Calculations on Nb2Ni5 in Ibam with DFT (LDA) yield a spin-fluctuation contribution μs to the electron-electron repulsion of 0.23.
With DFT (LDA), we obtain for CoNi2Sn4 in C2/m a spin-fluctuation contribution μs to the electron-electron repulsion of 0.20.
With DFT (LDA), we obtain for CaRh3C in Pm-3m a spin-fluctuation contribution μs to the electron-electron repulsion of 0.28.
With DFT (LDA), we obtain for Rh3Te8 in R-3 a spin-fluctuation contribution μs to the electron-electron repulsion of 0.06.
Calculations on Hf2CS MAX phase with DFT (LDA) yield a spin-fluctuation contribution μs to the electron-electron repulsion of 0.02.
With DFT (LDA), we obtain for Y4BiTe3 in Pm-3m a spin-fluctuation contribution μs to the electron-electron repulsion of 0.08.